compound	space group	theory	theoretical band gap [eV]
TiNbIr2Co2	Amm2	hybrid DFT (HSE06)	0.00